AuScGe (F-43m, No. 216) | r2SCAN | bulk over shear modulus: 2.36 | longitudinal sound speed: 4.43 km/s | transverse sound speed: 2.30 km/s | mean sound speed: 2.58 km/s | Debye temperature: 282 K | minimum lattice thermal conductivity: 0.68 W/(m K)
Sn2CaSrS4 (P2/m, No. 10) | r2SCAN+rVV10 | bulk over shear modulus: 1.78 | longitudinal sound speed: 5.05 km/s | transverse sound speed: 2.86 km/s | mean sound speed: 3.18 km/s | Debye temperature: 323 K | minimum lattice thermal conductivity: 0.70 W/(m K)
ZnGa5Al6 (C2/m) | r2SCAN (remark: metallic, and in good metals electrons carry most of the heat) | bulk over shear modulus: 5.07 | longitudinal sound speed: 4.43 km/s | transverse sound speed: 1.75 km/s | mean sound speed: 1.98 km/s | Debye temperature: 233 K | minimum lattice thermal conductivity: 0.69 W/(m K)
CrCoY2O6 (P21/c, No. 14) | r2SCAN+U | bulk over shear modulus: 1.95 | longitudinal sound speed: 7.54 km/s | transverse sound speed: 4.16 km/s | mean sound speed: 4.64 km/s | Debye temperature: 628 K | minimum lattice thermal conductivity: 1.8 W/(m K)
Al6CrTi (P4/mmm, No. 123) | r2SCAN (remark: metallic, and in good metals electrons carry most of the heat) | bulk over shear modulus: 1.38 | longitudinal sound speed: 7.79 km/s | transverse sound speed: 4.73 km/s | mean sound speed: 5.23 km/s | Debye temperature: 628 K | minimum lattice thermal conductivity: 1.6 W/(m K)
Ga2Zn2Ag4Mg (C2/m, No. 12) | r2SCAN (remark: metallic, and in good metals electrons carry most of the heat) | bulk over shear modulus: 4.12 | longitudinal sound speed: 3.69 km/s | transverse sound speed: 1.58 km/s | mean sound speed: 1.79 km/s | Debye temperature: 209 K | minimum lattice thermal conductivity: 0.59 W/(m K)
InZn4Ag3La2 (P-4m2, No. 115) | r2SCAN (remark: metallic, and in good metals electrons carry most of the heat) | bulk over shear modulus: 5.24 | longitudinal sound speed: 3.51 km/s | transverse sound speed: 1.37 km/s | mean sound speed: 1.55 km/s | Debye temperature: 167 K | minimum lattice thermal conductivity: 0.45 W/(m K)
CaZn2Ti2O7 (Imm2) | r2SCAN | bulk over shear modulus: 2.48 | longitudinal sound speed: 6.31 km/s | transverse sound speed: 3.23 km/s | mean sound speed: 3.62 km/s | Debye temperature: 474 K | minimum lattice thermal conductivity: 1.4 W/(m K)